* AlGaInAs₃ in Imm2, no. 44, (010) slab, 8.3-Å-thick slab: HSE06@PBE calculated band gap 1.7 eV
* SbVC₂ in R3m, no. 160, freestanding sheet, 2-layer stack: LDA (remark: doubtful) ionization potential 6.1 eV
* SnZrS₂Se₂ in Pm, no. 6: r2SCAN+D3(BJ) (remark: doubtful: the gap is so narrow that the bands may be crossed or inverted) calculated smallest direct gap 0.813 eV
* NbTaN₂ in Pmc2₁, no. 26: LAK (remark: doubtful: it includes the strain energy of another functional's geometry) energy of formation -0.9 eV per atom
* Ga₂Al₂P₃As in Cm, no. 8: r2SCAN calculated band gap 1.8 eV
* InGa2Al2Sb5 in Imm2, (100) surface, 6.7 Å film: PBE electron affinity 4.6 eV
* indium monoantimonide-I, (110) slab, 13.9-Å-thick slab: SCAN ionization potential 4.6 eV [expt.: ionisation energy = 4.77 eV (single crystal, (110) face, 300 K, p-type, 5e14 cm-3, photoelectric emission)]
* AlGaP₂ in P3m1, no. 156, (112̄0) slab, 9.6-Å-thick slab: LDA mean distance to the nearest neighbour 2.316 Å, distance between the film's outermost nuclei 8.001 Å, shortest distance between two atoms 2.273 Å